Relaxed structures from a DFT study of Ga on As's site at the Ga core of the Lomer edge dislocation in GaAs (F-43m)

They can include metastable forms and reference structures, such as a clean host or a free molecule. Learned potentials proposed many of the starting structures, and made any amorphous part.

The defect in the dipole's cell (As279Ga281), relaxed in r2SCAN:
560
Lattice="19.9079 -20.1493 -2.0116 19.9108 20.1493 1.9971 0 0 16.0337" pbc="T T T"
Ga 19.947 -18 -0.008
As 22.042 -16.564 -0.007
As 18.073 -16.506 -0.01
Ga 20.445 -12.252 -0.008
Ga 24.438 -12.292 -0.008
Ga 16.542 -12.13 -0.015
Ga 12.624 -11.952 -0.017
As 26.516 -10.89 -0.009
As 18.539 -10.756 -0.005
As 22.461 -10.818 -0.009
As 14.637 -10.66 -0.021
As 10.615 -10.63 -0.033
Ga 8.621 -6.684 -0.002
Ga 12.609 -6.682 -0.006
Ga 16.509 -6.565 -0.002
Ga 20.378 -6.477 -0.008
Ga 24.385 -6.469 -0.01
Ga 28.471 -6.379 -0.011
Ga 32.579 -6.379 -0.012
As 6.718 -5.227 0.004
As 14.514 -5.228 0.001
As 18.365 -5.038 -0.006
As 22.326 -5.027 -0.008
As 26.361 -4.973 -0.01
As 34.689 -4.973 -0.012
As 30.525 -4.851 -0.012
Ga 9.397 -1.269 -0.004
Ga 11.833 -1.275 -0.008
Ga 5.544 -0.818 0.006
Ga 15.685 -0.821 -0.001
Ga 1.534 -0.741 0.001
Ga 19.697 -0.741 -0.006
Ga 23.73 -0.694 -0.009
Ga 37.32 -0.694 -0.014
Ga 27.817 -0.612 -0.011
Ga 33.234 -0.612 -0.013
As 10.615 -5.391 0.112
As 19.551 -19.401 1.996
Ga 18.29 -15.09 1.993
Ga 22.258 -15.142 1.997
As 20.331 -13.673 1.996
As 24.352 -13.746 1.997
As 16.476 -13.511 1.99
Ga 18.539 -9.362 1.998
Ga 22.462 -9.37 1.995
Ga 26.505 -9.398 1.995
Ga 10.616 -9.325 1.996
Ga 14.637 -9.339 1.998
As 8.594 -8.028 2
As 12.636 -8.026 1.997
As 16.587 -7.936 1.999
As 20.48 -7.902 1.996
As 24.47 -7.931 1.995
As 28.514 -7.877 1.994
Ga 6.839 -3.865 2.005
Ga 14.393 -3.866 2.003
Ga 18.168 -3.625 1.997
Ga 22.136 -3.595 1.996
Ga 26.224 -3.516 1.994
Ga 34.827 -3.517 1.992
Ga 30.526 -3.356 1.993
As 8.787 -2.515 2.015
As 12.444 -2.517 2.014
As 5.115 -2.216 2.005
As 16.116 -2.216 1.999
As 20.054 -2.147 1.997
As 24.062 -2.113 1.995
As 36.988 -2.114 1.991
As 28.223 -2.015 1.994
As 32.828 -2.015 1.992
Ga 8.185 1.899 2.001
Ga 13.045 1.897 1.996
Ga 4.05 2.098 2.006
Ga 17.182 2.097 1.999
Ga 21.193 2.149 1.996
Ga 25.129 2.215 1.994
Ga 35.922 2.215 1.989
Ga 28.791 2.691 1.991
Ga 32.259 2.69 1.99
As 10.615 3.096 2.002
As 6.241 3.458 2.002
As 14.989 3.455 1.998
As 19.097 3.584 1.998
As 23.068 3.643 1.994
As 26.769 3.943 1.991
As 34.281 3.942 1.989
As 30.525 4.287 1.989
Ga 8.602 7.709 2.002
Ga 12.631 7.709 2.001
Ga 16.703 7.855 2
Ga 20.697 7.897 1.997
Ga 24.6 8.021 1.985
Ga 28.518 8.197 1.982
As 10.617 9.236 2.001
As 14.626 9.258 2
As 18.68 9.33 2
As 22.603 9.395 1.997
As 26.507 9.492 1.977
Ga 24.633 13.586 1.999
Ga 16.757 13.679 1.999
Ga 20.764 13.672 1.998
As 18.815 15.122 1.998
As 22.775 15.111 1.998
Ga 10.615 -4.023 2.061
Ga 19.946 -17.999 4
As 22.042 -16.565 3.999
As 18.072 -16.504 3.999
Ga 20.446 -12.251 4.001
Ga 24.438 -12.291 4
Ga 16.553 -12.145 4
Ga 12.631 -11.973 4
As 26.515 -10.889 3.999
As 18.539 -10.756 4.001
As 22.461 -10.817 4
As 10.615 -10.668 4
As 14.647 -10.686 3.999
Ga 8.62 -6.683 4.001
Ga 12.612 -6.683 3.999
Ga 16.506 -6.567 4.002
Ga 20.376 -6.477 4
Ga 24.384 -6.469 3.999
Ga 28.471 -6.379 3.998
Ga 32.58 -6.379 3.997
As 10.615 -5.392 4.011
As 6.719 -5.227 4.006
As 14.512 -5.228 4.004
As 18.363 -5.039 4.001
As 22.325 -5.027 4
As 26.361 -4.973 3.998
As 34.69 -4.974 3.996
As 30.525 -4.852 3.997
Ga 9.397 -1.232 4.014
Ga 11.836 -1.233 4.014
Ga 5.547 -0.825 4.008
Ga 15.684 -0.826 4.003
Ga 1.535 -0.741 4.008
Ga 19.697 -0.741 4.001
Ga 23.73 -0.693 3.999
Ga 37.32 -0.693 3.995
Ga 27.817 -0.61 3.997
Ga 33.234 -0.61 3.996
As 7.744 0.527 4.011
As 13.487 0.526 4.007
As 3.673 0.694 4.009
As 17.558 0.694 4.002
As 21.589 0.749 4
As 25.622 0.827 3.999
As 35.43 0.827 3.994
As 29.281 1.354 3.997
As 31.769 1.353 3.995
Ga 10.616 4.621 4.008
Ga 6.407 4.897 4.01
Ga 14.824 4.894 4.007
Ga 18.883 5.006 4.002
Ga 22.852 5.06 3.996
Ga 26.683 5.321 3.992
Ga 34.368 5.32 3.99
Ga 30.526 5.591 3.991
As 8.584 6.204 4.008
As 12.649 6.203 4.006
As 16.788 6.401 4.005
As 20.81 6.476 4.001
As 24.665 6.64 3.99
As 28.519 6.856 3.986
As 32.532 6.856 3.984
Ga 10.617 10.742 4.005
Ga 14.637 10.75 4.004
Ga 18.679 10.778 4.003
Ga 22.603 10.788 4.001
Ga 26.504 10.81 3.998
As 16.671 12.218 4.003
As 20.661 12.247 4.001
As 24.554 12.214 4
As 12.628 12.272 4.004
Ga 22.975 16.524 4.002
Ga 19.006 16.555 4.002
As 21.087 18.002 4.002
As 19.55 -19.399 6.004
Ga 18.292 -15.093 6.006
Ga 22.259 -15.145 6.005
As 20.332 -13.675 6.004
As 24.351 -13.746 6.005
As 16.478 -13.515 6.008
Ga 18.539 -9.362 6.004
Ga 22.463 -9.37 6.003
Ga 26.505 -9.398 6.003
Ga 10.616 -9.327 6.006
Ga 14.64 -9.342 6.001
As 8.592 -8.033 5.998
As 12.638 -8.032 5.996
As 16.588 -7.937 6.005
As 20.48 -7.901 6.004
As 24.471 -7.931 6.003
As 28.514 -7.877 6.002
Ga 10.616 -4.024 5.962
Ga 6.838 -3.868 6.008
Ga 14.395 -3.868 6.007
Ga 18.168 -3.626 6.004
Ga 22.136 -3.595 6.003
Ga 26.224 -3.516 6.002
Ga 34.827 -3.516 6
Ga 30.526 -3.356 6.001
As 8.787 -2.518 6.014
As 12.445 -2.519 6.015
As 5.115 -2.217 6.01
As 16.116 -2.217 6.005
As 20.055 -2.147 6.004
As 24.062 -2.113 6.003
As 36.988 -2.113 5.998
As 28.223 -2.014 6.001
As 32.828 -2.015 5.999
Ga 8.187 1.892 6.022
Ga 13.043 1.89 6.02
Ga 4.05 2.097 6.012
Ga 17.182 2.096 6.005
Ga 21.195 2.151 6.003
Ga 25.131 2.219 6.002
Ga 35.92 2.219 5.997
Ga 28.792 2.696 6
Ga 32.258 2.694 5.998
As 10.616 3.094 6.014
As 6.244 3.454 6.018
As 14.987 3.451 6.016
As 19.098 3.584 6.005
As 23.069 3.646 6.003
As 26.771 3.949 6
As 34.279 3.948 5.997
As 30.525 4.293 5.998
Ga 8.602 7.71 6.012
Ga 12.631 7.709 6.01
Ga 16.703 7.857 6.009
Ga 20.696 7.898 6.006
Ga 24.588 8.005 6.001
Ga 28.511 8.176 5.999
As 10.617 9.237 6.01
As 14.626 9.259 6.009
As 18.68 9.331 6.007
As 22.602 9.394 6.004
As 26.494 9.463 6
Ga 24.636 13.583 6.003
Ga 16.759 13.679 6.008
Ga 20.766 13.672 6.006
As 18.817 15.122 6.006
As 22.779 15.11 6.004
As 10.615 -5.41 7.903
Ga 19.948 -18.002 8.01
As 22.044 -16.567 8.009
As 18.074 -16.507 8.01
Ga 20.446 -12.253 8.008
Ga 24.437 -12.291 8.008
Ga 16.547 -12.136 8.013
Ga 12.625 -11.955 8.017
As 26.516 -10.89 8.007
As 18.54 -10.757 8.007
As 22.461 -10.817 8.007
As 14.642 -10.669 8.016
As 10.615 -10.636 8.033
Ga 8.614 -6.694 8.001
Ga 12.617 -6.694 8
Ga 16.51 -6.566 8.007
Ga 20.378 -6.477 8.008
Ga 24.385 -6.469 8.007
Ga 28.472 -6.378 8.006
Ga 32.579 -6.379 8.005
As 6.716 -5.23 8.008
As 14.514 -5.231 8.007
As 18.366 -5.038 8.007
As 22.327 -5.027 8.008
As 26.362 -4.972 8.006
As 34.689 -4.973 8.004
As 30.525 -4.851 8.005
Ga 9.397 -1.287 8.042
Ga 11.833 -1.291 8.045
Ga 5.543 -0.82 8.01
Ga 15.687 -0.821 8.006
Ga 1.534 -0.74 8.014
Ga 19.698 -0.74 8.007
Ga 23.731 -0.692 8.006
Ga 37.32 -0.692 8.001
Ga 27.818 -0.609 8.005
Ga 33.234 -0.609 8.003
As 7.756 0.497 8.028
As 13.474 0.494 8.026
As 3.67 0.697 8.014
As 17.561 0.697 8.007
As 21.59 0.751 8.007
As 25.622 0.828 8.006
As 35.429 0.828 8
As 29.281 1.355 8.003
As 31.769 1.354 8.002
Ga 10.616 4.62 8.018
Ga 6.406 4.899 8.02
Ga 14.827 4.897 8.017
Ga 18.882 5.004 8.011
Ga 22.85 5.058 8.011
Ga 26.682 5.319 8.009
Ga 34.369 5.319 8.006
Ga 30.526 5.59 8.007
As 8.583 6.204 8.016
As 12.649 6.203 8.015
As 16.789 6.403 8.014
As 20.809 6.475 8.01
As 24.663 6.637 8.011
As 28.519 6.854 8.012
As 32.533 6.854 8.01
Ga 10.617 10.743 8.014
Ga 14.637 10.751 8.013
Ga 18.679 10.778 8.011
Ga 22.602 10.788 8.007
Ga 26.501 10.807 8.002
As 16.671 12.218 8.012
As 20.661 12.248 8.009
As 24.554 12.213 8.006
As 12.628 12.272 8.013
Ga 22.974 16.524 8.008
Ga 19.006 16.555 8.01
As 21.087 18.003 8.008
Ga 10.604 -4.192 9.92
As 19.552 -19.402 10.014
Ga 18.291 -15.09 10.014
Ga 22.259 -15.144 10.013
As 20.332 -13.673 10.013
As 24.351 -13.745 10.012
As 16.477 -13.512 10.017
Ga 18.544 -9.365 10.01
Ga 22.465 -9.371 10.01
Ga 26.506 -9.398 10.011
Ga 10.618 -9.274 10.037
Ga 14.627 -9.311 10.017
As 12.637 -7.969 10.043
As 16.597 -7.935 10.01
As 20.485 -7.902 10.012
As 24.474 -7.931 10.011
As 28.515 -7.877 10.011
Ga 6.806 -3.863 10.008
Ga 14.42 -3.868 10.011
Ga 18.172 -3.626 10.011
Ga 22.14 -3.594 10.011
Ga 26.225 -3.515 10.01
Ga 34.825 -3.516 10.008
Ga 30.526 -3.355 10.009
As 8.805 -2.599 10.042
As 12.416 -2.609 10.047
As 5.101 -2.202 10.011
As 16.124 -2.204 10.007
As 20.057 -2.145 10.011
As 24.064 -2.111 10.01
As 36.985 -2.112 10.006
As 28.223 -2.014 10.009
As 32.827 -2.014 10.007
Ga 8.185 1.886 10.027
Ga 13.045 1.885 10.024
Ga 4.052 2.094 10.022
Ga 17.18 2.093 10.015
Ga 21.192 2.148 10.014
Ga 25.129 2.214 10.012
Ga 35.923 2.215 10.006
Ga 28.791 2.691 10.009
Ga 32.259 2.69 10.008
As 10.616 3.091 10.021
As 14.986 3.449 10.02
As 6.245 3.451 10.023
As 19.096 3.582 10.015
As 23.067 3.642 10.015
As 26.769 3.942 10.011
As 34.281 3.942 10.008
As 30.526 4.287 10.009
Ga 8.602 7.71 10.019
Ga 12.631 7.71 10.018
Ga 16.704 7.858 10.016
Ga 20.697 7.897 10.013
Ga 24.597 8.017 10.016
Ga 28.517 8.194 10.017
As 10.617 9.237 10.018
As 14.626 9.259 10.017
As 18.681 9.332 10.015
As 22.603 9.394 10.011
As 26.503 9.486 10.021
Ga 24.632 13.584 10.007
Ga 16.757 13.679 10.016
Ga 20.763 13.672 10.014
As 18.815 15.122 10.014
As 22.775 15.111 10.011
As 8.604 -7.959 10.051
Ga 19.948 -18.002 12.018
As 22.044 -16.567 12.017
As 18.074 -16.508 12.017
Ga 24.437 -12.29 12.016
Ga 20.444 -12.25 12.017
Ga 16.544 -12.13 12.018
Ga 12.629 -11.959 12.018
As 26.515 -10.889 12.015
As 18.538 -10.752 12.018
As 22.46 -10.816 12.016
As 14.638 -10.661 12.018
As 10.616 -10.649 12.018
Ga 16.588 -6.579 12.019
Ga 8.544 -6.488 11.999
Ga 12.688 -6.507 11.992
Ga 20.409 -6.478 12.016
Ga 24.397 -6.47 12.015
Ga 28.475 -6.378 12.014
Ga 32.576 -6.378 12.014
As 6.584 -5.183 12.025
As 14.646 -5.195 12.022
As 18.414 -5.031 12.018
As 22.347 -5.024 12.016
As 26.369 -4.971 12.014
As 34.682 -4.972 12.012
As 30.525 -4.85 12.014
Ga 9.398 -1.3 12.034
Ga 11.828 -1.301 12.034
Ga 5.55 -0.829 12.025
Ga 15.679 -0.829 12.02
Ga 1.536 -0.743 12.025
Ga 19.695 -0.744 12.018
Ga 23.73 -0.695 12.016
Ga 37.321 -0.695 12.011
Ga 27.817 -0.612 12.014
Ga 33.234 -0.612 12.012
As 7.763 0.49 12.026
As 13.465 0.488 12.023
As 3.675 0.691 12.025
As 17.554 0.69 12.019
As 21.587 0.747 12.017
As 25.621 0.824 12.016
As 35.43 0.825 12.01
As 29.281 1.352 12.013
As 31.769 1.351 12.012
Ga 10.616 4.62 12.024
Ga 6.406 4.898 12.025
Ga 14.827 4.897 12.022
Ga 18.882 5.005 12.019
Ga 22.851 5.059 12.018
Ga 26.682 5.318 12.015
Ga 34.37 5.317 12.012
Ga 30.526 5.588 12.014
As 8.583 6.204 12.023
As 12.649 6.204 12.022
As 16.789 6.403 12.02
As 20.81 6.476 12.018
As 24.665 6.639 12.018
As 28.518 6.85 12.015
As 32.534 6.85 12.013
Ga 10.617 10.743 12.022
Ga 14.636 10.751 12.02
Ga 18.678 10.778 12.019
Ga 22.6 10.786 12.013
Ga 26.522 10.845 12.022
As 16.669 12.218 12.02
As 20.658 12.247 12.017
As 24.549 12.217 12.012
As 12.627 12.272 12.021
Ga 22.967 16.524 12.014
Ga 19.001 16.555 12.018
As 21.082 18.004 12.015
Ga 10.629 -5.331 12.051
As 19.55 -19.4 14.023
Ga 18.291 -15.09 14.02
Ga 22.259 -15.144 14.021
As 20.332 -13.673 14.021
As 24.351 -13.745 14.019
As 16.476 -13.512 14.019
Ga 18.542 -9.364 14.026
Ga 22.465 -9.371 14.021
Ga 26.506 -9.399 14.02
Ga 10.618 -9.268 13.995
Ga 14.616 -9.298 14.011
As 8.612 -7.941 13.973
As 12.626 -7.947 13.974
As 16.595 -7.935 14.028
As 20.484 -7.902 14.022
As 24.473 -7.931 14.02
As 28.515 -7.877 14.019
Ga 6.815 -3.857 14.04
Ga 14.41 -3.864 14.034
Ga 18.171 -3.626 14.024
Ga 22.139 -3.595 14.021
Ga 26.225 -3.516 14.019
Ga 34.825 -3.517 14.017
Ga 30.526 -3.356 14.018
As 8.803 -2.575 14.036
As 12.417 -2.588 14.03
As 5.102 -2.202 14.038
As 16.121 -2.206 14.031
As 20.056 -2.146 14.024
As 24.064 -2.113 14.021
As 36.985 -2.113 14.016
As 28.223 -2.015 14.019
As 32.827 -2.016 14.017
Ga 8.186 1.886 14.026
Ga 13.044 1.885 14.023
Ga 4.052 2.094 14.029
Ga 17.18 2.093 14.022
Ga 21.192 2.148 14.021
Ga 25.129 2.214 14.02
Ga 35.922 2.214 14.015
Ga 28.791 2.69 14.017
Ga 32.259 2.689 14.016
As 10.615 3.091 14.027
As 14.986 3.449 14.023
As 6.245 3.451 14.026
As 19.096 3.582 14.022
As 23.067 3.642 14.021
As 26.769 3.942 14.018
As 34.281 3.941 14.015
As 30.526 4.286 14.016
Ga 8.602 7.71 14.027
Ga 12.631 7.71 14.026
Ga 16.705 7.859 14.024
Ga 20.698 7.9 14.022
Ga 24.599 8.022 14.02
Ga 28.515 8.19 14.017
As 10.617 9.237 14.026
As 14.626 9.26 14.025
As 18.681 9.333 14.024
As 22.604 9.398 14.021
As 26.506 9.49 14.019
Ga 24.557 13.572 14.021
Ga 16.746 13.679 14.024
Ga 20.734 13.671 14.022
As 18.795 15.125 14.022
As 22.728 15.119 14.021
Ga 10.601 -4.166 14.128
As 7.753 0.508 16.032
As 13.476 0.504 16.026
As 3.67 0.698 16.037
As 17.56 0.696 16.029
As 21.589 0.749 16.026
As 25.622 0.825 16.024
As 35.429 0.826 16.019
As 29.281 1.352 16.021
As 31.769 1.351 16.02
Ga 10.616 4.621 16.03
Ga 6.405 4.899 16.03
Ga 14.826 4.897 16.027
Ga 18.882 5.005 16.026
Ga 22.851 5.059 16.024
Ga 26.682 5.318 16.021
Ga 34.369 5.317 16.018
Ga 30.526 5.589 16.019
As 8.583 6.204 16.031
As 12.649 6.204 16.03
As 16.789 6.403 16.027
As 20.81 6.476 16.026
As 24.665 6.639 16.02
As 28.518 6.851 16.019
As 32.534 6.851 16.017
Ga 10.617 10.742 16.031
Ga 14.636 10.75 16.03
Ga 18.678 10.777 16.03
Ga 22.601 10.786 16.028
Ga 26.53 10.856 16.009
As 16.669 12.217 16.029
As 20.658 12.247 16.027
As 24.549 12.217 16.029
As 12.627 12.272 16.029
Ga 22.967 16.524 16.028
Ga 19.002 16.554 16.028
As 21.082 18.004 16.028
